DFT results

## a-SiO<sub>2</sub> with 4.1 OH/nm², reaction O-H* + SiMe3(NEt2) → O-SiMe3* + HNEt2 (first ligand exchange), surface cell area 1.45 nm²
RPBE//r²SCAN+rVV10 results
remark: r2SCAN+rVV10 missed its lab check on barriers; a higher saddle may lie on the way; one patch of a glass that a learned potential made; the reference surface relaxed to a lower form; the saddle covers only a later part of the step; the saddle covers only part of the step
reverse barrier (from the adsorbed products): 1.07 eV